derived from a search for surface states (r2SCAN) gives PbIn<sub>2</sub>S<sub>4</sub> [C2/m] (remark: a narrow gap among heavy atoms, without spin-orbit coupling) a fraction of the bulk semilocal band gap retained at the surface of 100 %.
derived from a search for surface states (r2SCAN) predicts that Cd<sub>2</sub>Ge<sub>2</sub>AsP<sub>3</sub> [C2] (remark: may differ on a face or cut of like energy) has a fraction of the bulk semilocal band gap retained at the surface of 85 %.
derived from a search for surface states (r2SCAN) predicts that AgZnInTe<sub>3</sub> [C222<sub>1</sub>] (remark: may differ on a face or cut of like energy) has a fraction of the bulk semilocal band gap retained at the surface of 100 %.
derived from a search for surface states (r2SCAN) gives DyCuOSe [P4/nmm] (remark: may differ on a face or cut of like energy; 4f levels left out) a fraction of the bulk semilocal band gap retained at the surface of 74 %.
derived from a search for surface states (r2SCAN) predicts that normal spinel magnesium gallate (remark: may differ on a face or cut of like energy) has a fraction of the bulk semilocal band gap retained at the surface of 84 %.
derived from a search for surface states (r2SCAN) predicts that Ga<sub>2</sub>Si<sub>2</sub>O<sub>7</sub> [C2/c] (remark: may differ on a face or cut of like energy) has a fraction of the bulk semilocal band gap retained at the surface of 87 %.
derived from a search for surface states (r2SCAN) gives zinc-blende cadmium sulfide [F-43m] a fraction of the bulk semilocal band gap retained at the surface of 99 %.
derived from a search for surface states (r2SCAN+rVV10) predicts that MgGa<sub>2</sub>SiN<sub>4</sub> [I-42m] (remark: may differ on a face or cut of like energy) has a fraction of the bulk semilocal band gap retained at the surface of 76 %.
derived from a search for surface states (r2SCAN) gives MgCdGe<sub>2</sub>P<sub>4</sub> [I-4] (remark: may differ on a face or cut of like energy) a fraction of the bulk semilocal band gap retained at the surface of 60 %.
derived from a search for surface states (r2SCAN) gives SrDyCuSe3 [Pnma] (remark: 4f levels left out) a fraction of the bulk semilocal band gap retained at the surface of 51 %.
derived from a search for surface states (r2SCAN) gives Sr<sub>2</sub>GeS<sub>4</sub> [P2<sub>1</sub>/m] a fraction of the bulk semilocal band gap retained at the surface of 100 %.
derived from a search for surface states (r2SCAN) predicts that LaY3Sc4O12 [Pm] has a fraction of the bulk semilocal band gap retained at the surface of 87 %.
derived from a search for surface states (r2SCAN+rVV10) gives NaCl-type calcium telluride a fraction of the bulk semilocal band gap retained at the surface of 100 %.
derived from a search for surface states (r2SCAN) gives BaAg<sub>2</sub>SnS<sub>4</sub> [I222] (remark: may differ on a face or cut of like energy) a fraction of the bulk semilocal band gap retained at the surface of 100 %.
derived from a search for surface states (r2SCAN) predicts that CuAu-ordered In<sub>0.5</sub>Ga<sub>0.5</sub>P (remark: may differ on a face or cut of like energy) has a fraction of the bulk semilocal band gap retained at the surface of 82 %.
derived from a search for surface states (r2SCAN+rVV10) predicts that MgCdSn<sub>2</sub>P<sub>4</sub> [I-4] (remark: may differ on a face or cut of like energy) has a fraction of the bulk semilocal band gap retained at the surface of 83 %.
derived from a search for surface states (r2SCAN) predicts that SrCuSeF [P4/nmm] has a fraction of the bulk semilocal band gap retained at the surface of 79 %.
derived from a search for surface states (r2SCAN) gives tin niobate [C2/c] a fraction of the bulk semilocal band gap retained at the surface of 100 %.
derived from a search for surface states (r2SCAN) gives gold(III) phosphate [C2/c] a fraction of the bulk semilocal band gap retained at the surface of 90 %.
derived from a search for surface states (r2SCAN) predicts that silver gallium telluride [I-42d] (remark: may differ on a face or cut of like energy) has a fraction of the bulk semilocal band gap retained at the surface of 100 %.
derived from a search for surface states (r2SCAN) gives zinc-blende GaAs [F-43m] a fraction of the bulk semilocal band gap retained at the surface of 100 %.
derived from a search for surface states (r2SCAN) predicts that Ca3CrN4 [Pmn21] (remark: may differ on a face or cut of like energy) has a fraction of the bulk semilocal band gap retained at the surface of 67 %.
derived from a search for surface states (r2SCAN) predicts that Ge<sub>6</sub>SiO<sub>8</sub> [F-43m] (remark: the crystal distorts in a learned potential) has a fraction of the bulk semilocal band gap retained at the surface of 92 %.
derived from a search for surface states (r2SCAN) gives GaAl<sub>2</sub>P<sub>3</sub> [Cc] (remark: may differ on a face or cut of like energy) a fraction of the bulk semilocal band gap retained at the surface of 73 %.
derived from a search for surface states (r2SCAN) gives LaScTeO<sub>6</sub> [P-31c] a fraction of the bulk semilocal band gap retained at the surface of 69 %.
derived from a search for surface states (r2SCAN+rVV10) predicts that magnesium germanium arsenide [I-42d] (remark: may differ on a face or cut of like energy) has a fraction of the bulk semilocal band gap retained at the surface of 68 %.
derived from a search for surface states (r2SCAN) gives barium disilicate [Cmce] a fraction of the bulk semilocal band gap retained at the surface of 100 %.
derived from a search for surface states (r2SCAN+rVV10) gives AgAl3As2Te2 [Cmm2] (remark: may differ on a face or cut of like energy) a fraction of the bulk semilocal band gap retained at the surface of 100 %.
derived from a search for surface states (r2SCAN+rVV10) predicts that ordered Hg<sub>0.25</sub>Cd<sub>0.75</sub>S [P-43m] (remark: may differ on a face or cut of like energy) has a fraction of the bulk semilocal band gap retained at the surface of 100 %.
derived from a search for surface states (r2SCAN) gives pyroxene-type BiGaO<sub>3</sub> a fraction of the bulk semilocal band gap retained at the surface of 99 %.
derived from a search for surface states (r2SCAN) gives pyrochlore cadmium pyroantimonate (remark: may differ on a face or cut of like energy) a fraction of the bulk semilocal band gap retained at the surface of 22 %.
derived from a search for surface states (r2SCAN) predicts that TlCuHfSe<sub>3</sub> [Cmcm] (remark: a narrow gap among heavy atoms, without spin-orbit coupling) has a fraction of the bulk semilocal band gap retained at the surface of 92 %.